Q: What does LC-ωPBE-D3(BJ)/SMD//B3LYP-D4 give for the Ge–O bond-breaking reaction between HF and Ge(OH)3-OH with participation of H3O⁺ under aqueous conditions (1 M pre-complexed etchant, +3 explicit H2O, associative route) (remark: this method missed its lab check)?
A: The maximum Gibbs energy rise from the reactants or any minimum to a later transition state at 25 °C is 43.7 kJ/mol and the lg(k/s⁻¹) per bond from Eyring theory at 25 °C and c(preassociated etchant) = 1 mol/L is 5.1.